DFT results

compound & case & method & remark & result \\
\hline
the reaction CHOH* → COH* + H* on Mo(111) & - & RPBE//rev-vdW-DF2 & not checked against measurements & reaction energy for separately adsorbed reactants and products -0.41 eV \\
Ru(0001), with a quarter layer of O in hcp hollows (2×2) & reaction Ru(tmm)(CO)3 → Ru(tmm)(CO)2* + CO* (Ru(tmm)(CO)3 = tricarbonyl(trimethylenemethane)ruthenium), 1.01 nm² cell & optB88-vdW//r2SCAN+rVV10 & not checked against measurements & ΔE$_r$ for forming the adsorbed products from the non-interacting reactants -2.68 eV \\